DFT-PBE predicts that intermetallic Y2Mn5Fe6Co6 (R-3m) has an E_f of -0.01 eV atom⁻¹.
SCAN gives an atomically thin sheet of Bi2Te3 (bismuth telluride) an E_f of -0.13 eV atom⁻¹.
DFT-PBE predicts that the tin strontium titanium oxide SnSrTi2O6 (P4/mmm) has an E_f of -2.67 eV atom⁻¹.
rSCAN predicts that the indium aluminum antimonide In3AlSb4 (Pmmm) (remark: doubtful: it includes the strain energy of another functional's geometry) has an E_f of 0.13 eV atom⁻¹.
vdW-DF predicts that Ga3AlB2N6 (Amm2) (remark: doubtful: it includes the strain energy of another functional's geometry) has an E_f of -0.57 eV atom⁻¹.
rVV10 gives Hg2SSe (Amm2) an E_f of 0.03 eV atom⁻¹.
SevenNet-l3i5 (machine-learned potential) gives CaPbZr2O6 (Pmm2) an E_f of -2.78 eV atom⁻¹.
revPBE gives Cs2TlPb3I9 (P-3m1) (remark: doubtful: it includes the strain energy of another functional's geometry) an E_f of -0.92 eV atom⁻¹.
PBE+D3(BJ) gives SbNbS4 (P-6m2) an E_f of -0.56 eV atom⁻¹.
PBE+U gives TbCo7O12 (Im-3) an E_f of -1.60 eV atom⁻¹.
revPBE+D3(BJ) predicts that Al4PAs2Sb (P3m1) (remark: doubtful: it includes the strain energy of another functional's geometry) has an E_f of -0.25 eV atom⁻¹.
DFT-PBEsol predicts that Zn6S3SeTe2 (Pmm2) has an E_f of -0.61 eV atom⁻¹.